When the reaction O-H* + SiMe3Cl → O-SiMe2Cl* + CH4 (first ligand exchange) on amorphous SiO₂ with 4.1 OH/nm² (surface cell area 1.45 nm²) is calculated with r2SCAN+rVV10 (remark: one patch of a glass that a learned potential made), the Bader partial charge of the reacting oxygen atom at the transition state is -1.57 e, the Bader partial charge of the reacting hydrogen atom at the transition state is 0.56 e, the Bader partial charge of the reacting silicon atom at the transition state is 2.96 e and the Bader partial charge of the reacting carbon atom at the transition state is -0.66 e.